glassy In₂O₃, O atom (of those within 4 Å) whose 1s level changes most at interstitial H (charge -1) by LAK ΔSCF on r2SCAN geometries (remark: not checked against measurements; a learned potential made the glass; some sites aren't minima in HSE06; some sites include a lasting rearrangement of the glass; most sites probably have a lower form) → 1-standard-deviation spread of the O 1s XPS chemical shift over 28 sites 0.30 eV
amorphous In-Ga-Zn-O (In:Ga:Zn = 1:1:4), hydroxyl's O at an O vacancy holding two H (charge +2) by HSE06 ΔSCF on r2SCAN geometries (remark: a learned potential made the glass; some sites aren't minima in HSE06) → 1-standard-deviation spread of the O 1s XPS chemical shift over 6 sites 0.49 eV
a-InGaZnO₄ at a low density of 5.24 g/cm³, hydroxyl's O at interstitial H (charge +1) by r2SCAN ΔSCF (remark: a learned potential made the glass; some sites aren't minima in HSE06; some sites include a lasting rearrangement of the glass) → 1-standard-deviation spread of the O 1s XPS chemical shift over 36 sites 0.47 eV
amorphous In-Ga-Zn-O (In:Ga:Zn = 5:1:6), hydroxyl's O at interstitial H (charge +1) by r2SCAN ΔSCF (remark: a learned potential made the glass; some sites aren't minima in HSE06; some sites include a lasting rearrangement of the glass) → 1-standard-deviation spread of the O 1s XPS chemical shift over 30 sites 0.39 eV